Simulation summary

Calculations on the gas-phase oxidative addition IrCp(CO) + HBr → IrHCpBr(CO) with PW6B95-D3(BJ)//ωB97X-D3(BJ) (remark: the same calculation in ωB97M-V missed its lab check on transition metals' reaction enthalpies; strong spin-orbit coupling is left out) yield a ΔH of reaction at 298 K of -255.8 kJ mol⁻¹.

With r2SCAN-D4//ωB97X-D3(BJ), we obtain for the gas-phase ligand exchange Co(tmeda)Cl2 + SiH3N(CH3)2 → Co(N(CH3)2)(tmeda)Cl + SiH3Cl (tmeda: tetramethylethylenediamine) (remark: not checked against measurements) a ΔH of reaction at 298 K of 76.4 kJ mol⁻¹.